DFT results

formula, space group, case, method, result, measured
ZnCdO2, P3m1, -, DFT (PBEsol), calculated band gap 0.00 eV, -
hexagonal GeO2, -, -, WC, calculated width of the largest electronic gap close to EF 3.318 eV; calculated occupied-unoccupied gap 3.318 eV, "band gap = 6.6 eV (hexagonal, quartz type)"
RuSc2LaO6, R3, "N_{O} defect (3-fold site), 1 in every 24 substituted", DFT (PBEsol), calculated width of the largest electronic gap close to EF 0.790 eV; calculated occupied-unoccupied gap 0.000 eV, -
PtK2Si2, P-3m1, "(11-20) face, film thickness 8.6 Å", SCAN, EA 3.61 eV, -